Simulation summary

Crystal	Symmetry	Case	Method	Result
TiWCu	P4/nmm, #129	-	PBEsol	DOS near EF (about ±0.2 eV) 0.510 states/eV per atom; polycrystalline shear modulus in the Voigt-Reuss-Hill approximation 92.12 GPa; E_VRH 239.2 GPa; elastic constant C11 320.1 GPa; elastic constant C12 151.1 GPa; elastic constant C13 130.1 GPa
(101)-oriented V₈Pt surface	I4/mmm, #139	slab thickness = 8.6 Å	PBEsol	DOS near EF (about ±0.2 eV) 1.213 states/eV per atom
MgScPtCu	F-43m	neutral Cu vacancy, 32-atom cell	r²SCAN+D3(BJ)	DOS near EF (about ±0.4 eV) 0.548 states/eV per atom
Na2SrO2	P-3m1	neutral Sr vacancy, 45-atom cell	r2SCAN	calculated largest gap near EF 3.324 eV; calculated ε(lowest unoccupied) − ε(highest occupied) 0.000 eV